{"compound": "Si", "system": "point defect Pt_Si, charge -1, spin 1/2, about C1 symmetry, nucleus: Si with 4 Si at 2.34 to 2.36 Å, 3.86 Å from the atom with the most spin", "method": "HSE", "remark": "not the lowest state that a search found; the ground state is unsure; the isotropic part lacks core polarization", "weakest principal silicon-29 hyperfine coupling [MHz]": -29.2, "²⁹Si hyperfine parameter A2 (principal values ordered by magnitude) [MHz]": -31.0, "silicon-29 hyperfine interaction along the principal axis of strongest coupling [MHz]": -42.3}
{"compound": "3C-SiC", "system": "N_C–V_C center, 3C polytype, charge 0, spin 1/2, about Cs symmetry, nucleus: Si with 2 C at 2.01 to 2.02 Å and 3 Si at 2.37 to 2.64 Å, 2.63 Å from the atom with the most spin", "method": "HSE", "remark": "the isotropic part lacks core polarization", "weakest principal silicon-29 hyperfine coupling [MHz]": 78.7, "²⁹Si hyperfine parameter A2 (principal values ordered by magnitude) [MHz]": 97.2, "silicon-29 hyperfine interaction along the principal axis of strongest coupling [MHz]": 107}
{"compound": "beta-Si3N4", "system": "B_Si–P_Si center, charge -1, spin 1/2, about C1 symmetry, nucleus: Si with 4 N at 1.73 to 1.74 Å, 4.89 Å from the atom with the most spin", "method": "HSE", "remark": "this charge is never the stable one; the isotropic part lacks core polarization", "weakest principal silicon-29 hyperfine coupling [MHz]": -31.4, "²⁹Si hyperfine parameter A2 (principal values ordered by magnitude) [MHz]": -31.5, "silicon-29 hyperfine interaction along the principal axis of strongest coupling [MHz]": -36.9}